Computed values

| Formula | Case | Method | Remark | Quadrupole interaction constant C_Q of the ⁷¹Ga nucleus [MHz] |
|---|---|---|---|---|
| low-density amorphous InGaZnO4 (5.24 g/cm³) | Ga atom (bonded to 4 O at 1.81 to 1.95 Å), defect-free, quenched sample 6 | r²SCAN with semicore states | such values missed their lab check; a learned potential made the glass | 25.8 |